Simulation summary

hexagonal FePtSb (space group P-62m) by DFT (r2SCAN) (remark: doubtful: it includes the strain energy of another functional's geometry) => enthalpy of formation 0.1 eV atom⁻¹